DFT results

[rev-vdW-DF2//r²SCAN+rVV10] bare TiN(100), reaction Ru(dmbd)(CO)3 → Ru(CO)3* + dmbd* (Ru(dmbd)(CO)3 = tricarbonyl(2,3-dimethylbutadiene)ruthenium) at a full inhibitor layer of pyridine (bound by pyridine → C5H4N* + ½ H2; 4.5 per nm²), 1.78 nm² cell (remark: not checked against measurements; from a constrained structure, not a true saddle): E_TS relative to the separated reactants = 5.85 eV, shift of the transition-state energy by the inhibitor, inhibited less uninhibited surface, each at its best site = 6.35 eV
[r²SCAN + Landauer transport] the asymmetric 21.8° tilt grain boundary about [0001], (5 -8 3 0)/(1 -1 0 0) in hcp Ru (remark: this method missed its lab check): resistance-area product = 0.720 fΩ m², average electron reflection coefficient, incident from the (5 -8 3 0) grain = 51.6 %, average electron reflection coefficient, incident from the (1 -1 0 0) grain = 49.8 %, G/A (Landauer) = 0.7045 ×10¹⁵ S/m²